First-principles data

## FeCo2 in #123
PBEsol results
density of states N(E) averaged over approximately E_F ± 0.4 eV: 1.047 states/eV per atom
spin polarization P close to the Fermi level: -68.26 %
highest spin moment of any atom: 2.702 μB

## Pt9CuSn2 in #123, neutral copper antisite on the platinum site (site 3 of 4), cell size N_atoms = 24
HSE06 results
density of states N(E) averaged over approximately E_F ± 0.4 eV: 0.492 states/eV per atom

## Y3Au4Ga2 in #12
r²SCAN+SOC results
density of states N(E) averaged over approximately E_F ± 0.2 eV: 0.482 states/eV per atom

## RhPd3Ge4 in #6
r²SCAN results
lattice parameter a: 5.730 Å
lattice constant b: 3.511 Å
c: 6.293 Å

## TiAl12 in Im-3, (001) surface, 7.6 Å film
HSE06 results
remark: doubtful: it includes the strain energy of another functional's geometry
γ_surf: 1.02 J/m^2

## NbNi2 in P63/mmc, (10-10) surface, 12.3 Å film
r²SCAN results
γ_surf: 2.51 J/m^2

## ThZn4(100) surface in #139, slab thickness = 6.3 Å
HSE06 results
density of states N(E) averaged over approximately E_F ± 0.2 eV: 0.743 states/eV per atom

## MoPd4 in R-3m, (10-11) surface, 9.5 Å film
r²SCAN results
remark: doubtful
density of states N(E) averaged over approximately E_F ± 0.2 eV: 1.250 states/eV per atom

## InGaAlAs3 in C2, Bi substituting for As (next to 1 Al, 1 Ga and 2 In), 1 in 18
N12 results
remark: doubtful: it includes the strain energy of another functional's geometry
ΔE_sub: 1.29 eV

## Mg2ZrO4 in #227, neutral magnesium vacancy, cell size N_atoms = 28
r²SCAN results
average displacement of first-nearest-neighbor atoms away from the defect site: 0.208 Å
greatest distance moved by any host atom: 0.260 Å

## HfTa3V4C8 in #6
r²SCAN results
lattice parameter a: 5.343 Å
lattice constant b: 3.075 Å
c: 10.12 Å

## Rh2AgSn4(10-11) surface in #166, slab thickness = 3.6 Å
HSE06 results
density of states N(E) averaged over approximately E_F ± 0.2 eV: 0.503 states/eV per atom

## ilmenite magnesium titanium trioxide, titanium-site lead, 1 out of 8
r²SCAN results
lattice parameter a: 5.105 Å
c: 13.93 Å
average distance from the impurity site to the 6 nearest atoms: 2.166 Å
per-atom volume change ΔV/V_0: 2.429 %

## Sn2GeSi9 in #25
HSE06 results
computed largest gap near E_F: 0.499 eV
computed E_LUMO − E_HOMO: 0.499 eV

## Ba2WO5 in #62, tungsten-site platinum, 1 out of 4
TASK results
net spin magnetization integrated over the cell: 2.006 μB
highest spin moment of any atom: 0.727 μB

## Zr8Ga4CN3 in #164
MS-B86bl results
density of states N(E) averaged over approximately E_F ± 0.4 eV: 0.338 states/eV per atom